Simulation summary

compound, symmetry, functional, computed VBM–CBM gap [eV]
SbGa3Se4Te2, Cm, evGW@r²SCAN, 1.73